- Al4Cu4Mo3V in I4mm, tetragonal, at 8 GPa: MN15-L N(E) within ~0.4 eV of EF 0.441 states/eV per atom
- In2NSb in P3m1, trigonal, on the lattice of In2NAs: r2SCAN+SOC N(E) within ~0.4 eV of EF 0.237 states/eV per atom
- Mo2TiWTe8 in Pmm2, orthorhombic, at 0.5 GPa: vdW-DF-cx N(E) within ~0.4 eV of EF 0.475 states/eV per atom
- Ta2Ti4C3N3 in P3m1: HSE06 hybrid DFT N(E) within ~0.4 eV of EF 0.240 states/eV per atom
- Ti3C2Ge in P63/mmc, +1.6% biaxial strain in the (0001) plane, other dimensions held: AM05 N(E) within ~0.4 eV of EF 0.330 states/eV per atom
- Mn2FeNi in Pmm2: HSE06 hybrid DFT N(E) within ~0.4 eV of EF 0.622 states/eV per atom, maximum phonon frequency at Γ (simulation cell) 359.5 1/cm, mixing enthalpy with respect to Pmmn MnFe and Pmmn MnNi -14.90 meV/atom
- SnFe2Ge in Immm, orthorhombic: HSE06 hybrid DFT (remark: doubtful: it relaxed to a cell whose proportions differ from the given one's by over 8%) N(E) within ~0.4 eV of EF 0.196 states/eV per atom
- ZnPd2V in Cmmm, orthorhombic: HSEsol N(E) within ~0.4 eV of EF 0.419 states/eV per atom
- AlGa3N2SbP in Cm, monoclinic: revTPSS N(E) within ~0.4 eV of EF 0.214 states/eV per atom
- VNb5CN5 in P3m1, trigonal: rev-vdW-DF2 N(E) within ~0.4 eV of EF 0.314 states/eV per atom
- BaAg2Sn2 in Fmmm: r2SCAN meta-GGA N(E) within ~0.4 eV of EF 0.373 states/eV per atom
- Mo3TiS6Te2 in P3m1, trigonal, +1.5% biaxial strain in the (0001) plane: r2SCAN-L N(E) within ~0.4 eV of EF 0.208 states/eV per atom
- Pt5PdTa4 in Amm2, orthorhombic: DFT (PBEsol) N(E) within ~0.4 eV of EF 0.597 states/eV per atom, GH 112.1 GPa, E_Hill 293.5 GPa, maximum phonon frequency at Γ (simulation cell) 204.5 1/cm, mixing enthalpy with respect to I4/mmm Ta2Pd3 and I4/mmm Ta2Pt3 -15.54 meV/atom, Poisson's ratio (Hill) 0.309
- AlB2-type yttrium diboride: DFT-LDA N(E) within ~0.4 eV of EF 0.357 states/eV per atom
- TaN in P-62m: HSE06 hybrid DFT N(E) within ~0.4 eV of EF 0.074 states/eV per atom
- Al4PdNiRu4 in Amm2, orthorhombic: BEEF-vdW N(E) within ~0.4 eV of EF 1.070 states/eV per atom